DFT results

Crystal & Symmetry & Case & Theory & Remark & Surface energy [J/m²] \\
\hline
Sc3IrO6 (21-31) surface & R-3 & - & r²SCAN & may be polar & 1.6 \\
Pd4SiAs & Pnma & (001) surface & r²SCAN & - & 1.0 \\
Zn2Sn2SbAs3 (101) surface & C2 & - & r2SCAN+rVV10 & - & 0.8 \\
Pt3Se4 (0001) surface & R-3m & - & r2SCAN+rVV10 & - & 0.3 \\